crystal	symmetry	system	method	calculated minimum direct band gap [eV]
AlGe$_2$TaO$_6$	Fm-3m, #225	-	mBJ	2.897
molybdic oxide	-	sheet	PBE+U	2.826
ScOH	Fddd, #70	9 GPa	HSE06 hybrid DFT	3.372
3R-molybdenum(IV) sulfide	-	uniaxially strained by +3.6% along [11-20]	WC	1.603